Al2SbAs (space group P-4m2), Bi on Al's site, an ordered alloy by G0W0 from r2SCAN + r2SCAN+rVV10 relaxation energies (remark: spin-orbit coupling matters here, and is left out; not converged with the cell's size; not checked against measurements) → ε(+/0) − Ev 0.70 eV
4H-SiC (space group P6₃mc), Mg_{Si}-V_{Si}, on the quasi-cubic site of Si and the quasi-cubic site of Si, net spin 1 μB at charge +1 and 0 μB at charge 0 by DFT (r2SCAN) (remark: the spin is unsure; may be a broken-symmetry spin state; the same atoms are lower as another defect; this method missed its lab check) → ε(+/0) − Ev 0.08 eV, Ec − ε(+/0) 2.53 eV
MgO (space group Fm-3m), Li on Mg's site next to Li on Mg's site, in its lowest form at each charge by HSEsol (remark: the pair may not be bound; not checked against measurements) → ε(−/2−) − Ev 0.98 eV, d(ET − EV)/dp, -1/-2 level 11 meV/GPa, ∂(E_CBM − ε(-1/-2))/∂P 53 meV/GPa
monoclinic HfO₂ (space group P2₁/c), Ca_{Hf}-Cuᵢ, in its lowest form at each charge by DFT (r2SCAN) (remark: not checked against measurements) → ε(+/0) − Ev 0.77 eV, d(ET − EV)/dp, +1/0 level 2 meV/GPa, ∂(E_CBM − ε(+1/0))/∂P 4 meV/GPa
PbZrO₃ (space group Pbam), Asᵢ defect by r2SCAN with HSE06 band edges (remark: a lower state may be missing; the host's gap is unsure) → ε(3+/2+) − Ev 2.17 eV, Ec − ε(3+/2+) 1.68 eV, ε(2+/−) − Ev 2.33 eV, Ec − ε(2+/−) 1.53 eV, ε(−/3−) − Ev 2.82 eV, Ec − ε(−/3−) 1.03 eV
additional manganese atom in the amorphous HfO₂ matrix, mean over cells' lowest sites by DFT (r2SCAN) (remark: not checked against measurements; a learned potential made the glass) → ε(4+/3+) − Ev 0.61 eV, ε(3+/2+) − Ev 1.54 eV
an extra Pt atom in fluorosilicate glass (SiOF) with 7% F, mean over cells' lowest sites by DD-PBE0 on r2SCAN geometries (remark: not checked against measurements; the glass is a bond-switching model) → ε(2+/+) − Ev 3.53 eV, ε(+/0) − Ev 5.73 eV, ε(0/−) − Ev 7.94 eV
θ-Al2O3 (space group C2/m), F on O's site next to Hf on Al's site, in its lowest form at each charge by hybrid DFT (HSE06) (remark: not checked against measurements) → ε(−/2−) − Ev 6.07 eV, d(ET − EV)/dp, -1/-2 level 14 meV/GPa, ∂(E_CBM − ε(-1/-2))/∂P 32 meV/GPa
zircon-type ZrSiO₄, N_{O} defect by G0W0 from r2SCAN + r2SCAN relaxation energies (remark: the host's gap may be too narrow; not converged with the cell's size; not checked against measurements) → ε(0/−) − Ev 2.82 eV
GaAlSb₂ (space group P4̄m2), Tiᵢ defect, an ordered alloy by r2SCAN+rVV10 with HSE06 band edges (remark: a lower state may be missing; spin-orbit coupling matters here, and is left out; less sure for a partly filled d or f shell; a charge may not be stable) → ε(2+/+) − Ev 0.18 eV, Ec − ε(2+/+) 0.91 eV
WO₃ (space group P2₁/c), Rh_{W} defect by G0W0 from r2SCAN + r2SCAN relaxation energies (remark: less sure for a partly filled d or f shell; a charge may not be stable; the host's gap is unsure; not converged with the cell's size; not checked against measurements) → ε(2−/3−) − Ev 1.86 eV
GaP, Nb_{Ga} defect, net spin 1 μB at charge +1 and 2 μB at charge 0 by DFT (r2SCAN) (remark: this method missed its lab check) → ε(+/0) − Ev 0.31 eV, Ec − ε(+/0) 1.54 eV
extra Ni atom on the surface of free-standing puckered monolayer GeS by rev-vdW-DF2 (remark: the same atoms are lower as another defect; such values missed their lab check) → ε(+/0) − Ev -0.14 eV, Ec − ε(+/0) 1.80 eV, vacuum-referenced (+1/0) charge transition level -5.30 eV, ε(0/−) − Ev 1.32 eV, Ec − ε(0/−) 0.33 eV, vacuum-referenced (0/-1) charge transition level -3.83 eV
Si, S_{Si}-V_{Si}, in its lowest form at each charge by DFT (r2SCAN) (remark: the spin is unsure) → ε(+/0) − Ev 0.38 eV, d(ET − EV)/dp, +1/0 level -47 meV/GPa, ∂(E_CBM − ε(+1/0))/∂P 30 meV/GPa
Si₂CN₄ (space group Aea2), Wᵢ defect by G0W0 from r2SCAN + r2SCAN relaxation energies (remark: a lower state may be missing; spin-orbit coupling matters here, and is left out; less sure for a partly filled d or f shell; an unsure finite-size correction; the host's gap may be too narrow; not converged with the cell's size; not checked against measurements) → ε(2+/+) − Ev 1.61 eV
Ge, S_{Ge}-Oᵢ, in its lowest form at each charge by DD-r2SCAN → ε(2+/+) − Ev 0.11 eV, d(ET − EV)/dp, +2/+1 level 9 meV/GPa, ∂(E_CBM − ε(+2/+1))/∂P 39 meV/GPa